C1 N1 V1 Zr1 (space group #160), +0.5% uniaxial strain along [0001] | TPSS | electronic DOS in a window of about ±0.2 eV centered on the Fermi energy 0.450 states/eV per atom | mean Fermi velocity ⟨v$_{F}$⟩ 3.981 10⁵ m/s | elastic strain energy 0.309 meV per atom | axial stress under uniaxial loading (tensile positive) 1.970 GPa
La1 Na1 O6 Ti2 (space group #123), at 2.5 GPa | SevenNet-0 (machine-learned potential) | cell volume per atom 12 A^3/atom
ζ-Fe2N-type CV$_{2}$, at 5 GPa | DFT (r2SCAN) | R at 589 nm 57.33 % | n(589 nm) 3.760 | extinction coefficient k at 589 nm 3.548 | n(193 nm) 2.094 | extinction coefficient k at 193 nm 2.720
Al1 Co2 Si2 (space group #164), +2.25% shear strain between [1-100] and [11-20] | DFT (r2SCAN) | mean nearest-neighbor separation 2.266 Å | smallest first-neighbour distance of cobalt 2.246 Å | d$_{max}$ from Co to its first coordination shell 2.718 Å
Al2 C2 Ta1 (space group #15) | hybrid DFT (HSE06) (remark: without LO-TO splitting) | highest-frequency Γ mode without LO–TO splitting 787 1/cm
Ba1 Cu1 F1 Se1 (space group #129), on the lattice of SrCuSeF | DFT (PBEsol) | average electron effective mass 0.45 mₑ
Mg2Si2SbPAs2 (space group C2) | WC | calculated smallest valence-to-conduction band gap at the same k-point 0.894 eV
Bi3 Ca7 O2 (space group #139), +2.4% biaxial strain in the (001) plane, other dimensions held | DFT-LDA | electronic DOS in a window of about ±0.4 eV centered on the Fermi energy 0.494 states/eV per atom
Mg2 O6 P1 Y1 (space group #146) | DFT (PBEsol) | formation energy -2.7 eV per atom
BaLuLiS2Te (space group Cmcm) | DFT (PBEsol) | calculated smallest valence-to-conduction band gap at the same k-point 1.107 eV
Ge (space group Im-3m) | DFT (PBEsol) | electronic DOS in a window of about ±0.2 eV centered on the Fermi energy 0.486 states/eV per atom | mean Fermi velocity ⟨v$_{F}$⟩ 15.96 10⁵ m/s
Ag1 In1 Ni2 Sb1 (space group #156) | vdW-DF-cx | electronic DOS in a window of about ±0.2 eV centered on the Fermi energy 0.375 states/eV per atom
Cr1 Hf2 Mo1 N2 (space group #38) | DFT (r2SCAN) (remark: doubtful: differences from other cells or methods may come from unequal k-meshes, smearings or other settings) | largest on-site spin moment 2.287 μB
Ca3 Ge1 O5 (space group #215) | AK13 | average electronic part of the relative permittivity 3.119 | mean long-wavelength refractive index 1.766 | n$_{e}$ − n$_{o}$ 0.000
Co1 Ni4 W3 (space group #123) | DFT-LDA | electronic DOS in a window of about ±0.2 eV centered on the Fermi energy 1.109 states/eV per atom | DOS spin polarization near E$_{F}$ -40.50 % | largest on-site spin moment 1.671 μB
Mn6SSe4Te (space group P3m1) | MACE-MPA-0 (machine-learned potential) | bulk modulus 41 GPa
PtZrSe3Te (space group Pm) | DFT-LDA (remark: doubtful: it includes the strain energy of another functional's geometry) | formation energy -0.7 eV per atom
Ge1 Pd1 Pt3 Si3 (space group #160) | DFT (r2SCAN) | volumetric mass density 11.63 g cm⁻³ | mean nearest-neighbor separation 2.495 Å | cell parameter a 6.903 Å | c lattice constant 8.807 Å | mean bond length between the Pt site and its 13 nearest neighbours 2.947 Å
K2Li2SeTe (space group P4mm) | DFT (PBEsol) (remark: doubtful: two programs disagree under PBEsol) | reciprocal of the direction-averaged inverse hole effective mass 0.863 mₑ
S4 Sn1 Te1 (space group #10) | r2SCAN+D3(BJ) | calculated energy band gap 0.9 eV
Se2 Sn1 Zn1 (space group #156) | r2SCAN+D3(BJ) | calculated smallest valence-to-conduction band gap at the same k-point 0.788 eV
Br1 I3 Ta1 (space group #12) | optB88-vdW | average electron effective mass 1.37 mₑ
Mo2 Si1 (space group #162) | SCAN | calculated energy band gap 0.0 eV
Ag1 Cl3 K1 (space group #167), started as R3c | DFT (r2SCAN) | cell volume per atom 26 A^3/atom